| Compound | Space group | System | Method | Result |
|---|---|---|---|---|
| LaMnSi3 | I4mm | - | mBEEF | E_f -0.3 eV/atom |
| ZnInGaTe4 | I-4 | - | PET-OMAD-S (machine-learned potential) | Voigt–Reuss–Hill shear modulus 18.42 GPa; Young's modulus E in the Hill approximation 46.11 GPa; elastic stiffness constant C11 46.70 GPa; elastic stiffness constant C12 24.04 GPa; elastic stiffness constant C13 22.77 GPa; elastic stiffness constant C33 46.07 GPa |
| GaAl3BAs5 | R3m | -1.5% biaxial strain in the (0001) plane | r2SCAN | computed energy band gap 0.6 eV |
| HgBe4Se4Te | Imm2 | - | HSE06 | computed smallest direct gap 2.315 eV |